First-principles data

We ran r²SCAN, from the optical spectrum on YMg12 in No. 139 and found that its plasma frequency ω_p of the free electrons is 4.55 eV. When the (11-26) surface of Ag6Au7 in R-3m is calculated with r²SCAN (remark: perhaps lowered by a distortion), the surface formation energy is 0.8 J m⁻². When the (201) Y3Ge6N11 surface in No. 100 is calculated with r²SCAN (remark: may be polar), the surface formation energy is 1.7 J m⁻². We ran r²SCAN on the (312) surface of ZrMo7 in P4/mmm and found that its surface formation energy is 2.9 J m⁻². We ran r²SCAN on Cu2ZnSiTeS3 in No. 31 and found that its shear elastic modulus is 35 GPa and its Young's modulus of elasticity is 90 GPa. When WFe2 in No. 194 is calculated with r²SCAN, the mean atomic volume is 13 Å³ per atom. When α-CoV2O6 in C2/m is calculated with r²SCAN+U, the formation enthalpy is -2.1 eV atom⁻¹. When wurtzite GaP in P63mc is calculated with r²SCAN, the formation enthalpy is -0.5 eV atom⁻¹. As measured, GaP (F-43m) has a formation enthalpy of -103.8 kJ/mol (from red phosphorus). When 1T-PtSe2 in No. 164 (temperature: 300, mass of: Pt, mass: 79.0) is calculated with Boltzmann equation in r²SCAN+rVV10, with Pt's mass set to 79 (remark: relaxed again to a c axis 11% longer than its try's), the average frequency-normalised phonon broadening at 300 K from Boltzmann transport in r2SCAN with a modified mass for one element is 0.30 %, the off-diagonal share of the phonon thermal conductivity at 300 K from r2SCAN Boltzmann transport with one atomic species assigned a different mass is 0.00 %, the relative weight of four-phonon processes in the scattering of heat-conducting phonons at 300 K after changing the mass of one atomic species (r2SCAN Boltzmann transport) is 3.0 % and the phonon mean free path at 50% cumulative lattice thermal conductivity at 300 K (BTE, r2SCAN, one element's mass changed) is 72.2 nm. When the (201) surface of BaLaCuO2(BO3) in P4bm is calculated with r²SCAN (remark: may be polar), the surface formation energy is 1.1 J m⁻². We ran HSE on HfNbO4 in No. 109 and found that its MFP below which phonons contribute 50% of κ_lat at 300 K (HSE06, BTE) is 36.8 nm, its relative contribution of four-phonon processes to the scattering of heat-carrying modes at 300 K, from the Boltzmann transport equation with HSE06 is 6.6 % and its fraction of bulk lattice thermal conductivity retained at a grain size of 50 nm at 300 K (HSE06) is 55.8 %. When Pb2TeBr2 in No. 62 is calculated with HSEsol, the mean atomic volume is 32 Å³ per atom. We ran r²SCAN+rVV10 on B2S2O9 in No. 5 and found that its κ_lat along the a axis at 300 K from the phonon Boltzmann equation in r2SCAN is 16.70 W/m-K, its b-axis κ_l at T = 300 K obtained by solving the BTE with the r²SCAN functional is 16.82 W/m-K, its r2SCAN BTE lattice thermal conductivity along c at 300 K is 2.80 W/m-K, its Λ_50 at 300 K (phonon BTE, r2SCAN) is 19.3 nm, its average lattice thermal conductivity κ_L at 300 K without isotope scattering (Boltzmann transport equation, r2SCAN) is 12.19 W/m-K and its four-phonon contribution to the total scattering rate of heat-carrying phonons at 300 K (BTE, r2SCAN) is 11.7 %. When Ga4GeSb2Se in No. 82 is calculated with HSE, the calculated min. direct gap is 0.82 eV. We ran HSE on luzonite-type In0.25Ga0.75P in No. 215 and found that its net magnetization is 0.0 μB per atom. When the (0001) Zr2Fe3Al surface in No. 194 is calculated with r²SCAN, the surface formation energy is 2.2 J m⁻². We ran r²SCAN+U on In3MoO7 in No. 4 and found that its mean atomic volume is 12 Å³ per atom. We ran r²SCAN on Ta2Ge in No. 62 and found that its mean atomic volume is 17 Å³ per atom. When γ-TiCu in No. 129 is calculated with GGA-PBEsol, the shear elastic modulus is 68 GPa and the Young's modulus of elasticity is 178 GPa. When TiCu (amorphous) is measured, the Young's modulus is 96.7 GPa (293 K). We ran Meep, on r²SCAN on Co4Ir5 in No. 71 and found that its polarization extinction ratio (PER) of the wire grid at 193 nm is 11.4 dB and its wire grid polarizer transmission (193 nm) is 26 %. When K2CuP in No. 63 is calculated with HSE, the calculated min. direct gap is 1.99 eV. When Rb2NaCrF6 in Fm-3m is calculated with HSE, the MFP below which phonons contribute 50% of κ_lat at 300 K (HSE06, BTE) is 20.0 nm, the relative contribution of four-phonon processes to the scattering of heat-carrying modes at 300 K, from the Boltzmann transport equation with HSE06 is 27.7 % and the Δκ_L/κ_L from natural to isotopically pure composition (HSE06, 300 K) is 0.23 %. We ran HSE on In2MoO6 in No. 136 and found that its κ_ph at 300 K along the most thermally conductive direction, from the BTE at the HSE06 level is 5.99 W/m-K. When AlTi2O5 in No. 12 (no spin) is calculated with r²SCAN, the mass density is 3.89 g/cm³ and the cohesive energy is 6.63 eV atom⁻¹. When Bi2ZnB2O7 in Pba2 is calculated with HSE, the calculated min. direct gap is 3.97 eV, the mass density is 6.97 g/cm³ and the decomposition energy ΔE_d (compound minus competing phases) is -8 meV/atom. As measured, it has a density of 7.036 g/cm³ (orthorhombic, single crystal). When ZrTi3N4 in Cmmm is calculated with r²SCAN, the mean atomic volume is 10 Å³ per atom. When Y2NiMnO6 in No. 14 is calculated with r²SCAN, the shear elastic modulus is 93 GPa and the Young's modulus of elasticity is 240 GPa. We ran r²SCAN+rVV10 on CuAlTeS in Cc and found that its formation enthalpy is -0.6 eV atom⁻¹. When LaPd2In in No. 194 is calculated with r²SCAN, the electron-phonon resistivity at 300 K along the direction of highest conductivity is 15.96 μΩ cm. We ran optB86b-vdW on CsICl2 in No. 166 and found that its mass density is 3.98 g/cm³ and its decomposition energy ΔE_d (compound minus competing phases) is -46 meV/atom. In the lab, it shows a density of 3.86 g/cm³. We ran r²SCAN+rVV10 on La3Ni2Si2N3 in No. 139 and found that its mass density is 6.64 g/cm³, its decomposition energy ΔE_d (compound minus competing phases) is -6 meV/atom, its cohesive energy is 5.96 eV atom⁻¹ and its DOS(E_F) is 0.38 per eV per atom. We ran PBE0 on Sr12Al14O33 in No. 1 and found that its net magnetization is 0.0 μB per atom.